Computed values

Lu₄AsPSe₃ (P-6m2) by r2SCAN => mean atomic volume 25.9 Å³/atom
PbSnO₂ (P4mm), ε_biax = -3% in the (001) plane by PBE+D3(BJ) => ε⊥ (normal to the (001) plane) 3.293 %